Calculations on Br3CaI3Mg2 (P31m) (window: 90 400) with optB88-vdW yield a wavenumber of the most intense Raman band in the 90–400 cm⁻¹ region of 122 cm-1 and an ω_max(Γ) without LO-TO splitting of 248 cm-1.